Computed values

r²SCAN+rVV10 run on hydroxylated monoclinic ZrO2(-111), with 4.5 bridging OH per nm², N atom (in C6H4N3; bonded to 2 N, and to Zr of the surface) of reacted benzotriazole (split into C6H4N3 (on Zr) and H (on O)), coverage 0.75 per nm² (remark: other products may be lower) finished: shortest N–N bond length = 1.32 Å, longest N-N bond distance = 1.34 Å, N–Zr(surf) bond length = 2.41 Å, height z (z = 0 at the top heavy atom of the adsorbate-free surface) = 0.5 Å
r²SCAN+rVV10 run on adsorbate-free Si(100) with buckled Si-Si dimers in a p(2×2) arrangement, N atom (bonded to 2 N) of intact adsorbed benzotriazole, surface coverage 0.85 nm⁻² finished: shortest N–N bond length = 1.32 Å, longest N-N bond distance = 1.34 Å, height z (z = 0 at the top heavy atom of the adsorbate-free surface) = 2.0 Å
r²SCAN+rVV10 run on pristine Cu(111), N atom (bonded to 2 N, and to Cu of the surface) of intact adsorbed benzotriazole, surface coverage 1.14 nm⁻² finished: shortest N–N bond length = 1.32 Å, longest N-N bond distance = 1.35 Å, N–Cu(surf) bond length = 2.08 Å, height z (z = 0 at the top heavy atom of the adsorbate-free surface) = 2.0 Å
r²SCAN+rVV10 run on O(2×2)/Ru(0001) surface with hcp-site O at 1/4 ML coverage, N atom (bonded to 2 N, and to 2 Ru of the surface) of intact adsorbed benzotriazole, surface coverage 0.99 nm⁻² finished: shortest N–N bond length = 1.35 Å, longest N-N bond distance = 1.37 Å, shortest adsorbate–surface N–Ru distance = 2.18 Å, longest adsorbate–surface N–Ru bond = 2.19 Å, height z (z = 0 at the top heavy atom of the adsorbate-free surface) = 0.6 Å